formula, system, method, remark, result
Ir growth on Ir(100) by thermal ALD with alternating Ir(CH2CHCHCH2)Cp and N2H4 pulses, "doses: 10 Pa for 2 s then 100 Pa for 10 s, with 5 s purges", a mean-field microkinetic model on RPBE//rev-vdW-DF2 (worse than guessing on published processes), "this model missed its lab check; the model has no sink for the precursor's carbon, so any that stays limits growth; no growth of Ir; that may be false, as this functional puts deposition too far uphill", net growth per cycle (GPC) of Ir at 100 °C 0.00 atoms/nm²; net growth per cycle (GPC) of Ir at 200 °C 0.00 atoms/nm²; net growth per cycle (GPC) of Ir at 300 °C 0.00 atoms/nm²; net growth per cycle (GPC) of Ir at 400 °C 0.011 atoms/nm²
"AB-type thermal ALD of IrSi (A = IrH(PF3)4, B = Si3H8) on Si-terminated IrSi(011) (cell axes b < a < c)", "doses: 10 Pa for 2 s then 100 Pa for 10 s, with 5 s purges", a mean-field microkinetic model on r²SCAN+rVV10//rev-vdW-DF2 (worse than guessing on published processes), "this model missed its lab check; growth from the precursor alone may be false; saturation is unsure, as dense layers rebuild the surface; no growth of IrSi; that may be false, as this functional puts deposition too far uphill; not yet steady", net growth per cycle (GPC) of Ir at 400 °C 0.014 atoms/nm²; net growth per cycle (GPC) of Si at 400 °C 0.023 atoms/nm²